Simulation summary

## cubic intermetallic ScAlRh₂ in Fm-3m, cubic
SevenNet-l3i5 (machine-learned potential) results
lowest zone-center optical phonon frequency (negative if imaginary): 165.9 1/cm

## PF5 in P63/mmc, at 1 GPa
HSE06+D3 results
lowest zone-center optical phonon frequency (negative if imaginary): 42.91 1/cm

## trigonal Ga2 S3 Te1 Tl2 in P3m1, trigonal, at p = 1 GPa
TM results
calculated VBM–CBM gap: 0.26 eV

## monoclinic Bi1 Sb1 Te1 in C2/m, monoclinic, at p = 1 GPa
HSE06+D3(BJ) results
mean density of states in a window of roughly ±0.2 eV centred on E_F: 0.108 states/eV per atom

## Li2CrOF5 in Cm
r2SCAN results
remark: without LO-TO splitting
highest Γ-point phonon frequency: 1052 1/cm

## triclinic Au2 Ge1 Se2 Te2 Zn1 in P1, triclinic
PBEsol results
calculated VBM–CBM gap: 0.82 eV

## Mn2N in P63/mmc
PBEsol results
bulk elastic modulus: 353 GPa

## trigonal Mg1 O2 S6 Zn7 in P3m1, trigonal
PBEsol results
elastic tensor component C33: 161.6 GPa
elastic tensor component C44: 27.74 GPa
maximum zone-centre vibrational frequency of the computational cell: 529.3 1/cm
excess enthalpy over a mechanical mixture of P3m1 MgZn₇O₈ and P3m1 MgZn₇S₈: 49.49 meV/atom
Voigt-Reuss-Hill Poisson ratio ν_VRH: 0.333
polycrystalline P-wave velocity: 5.560 km s⁻¹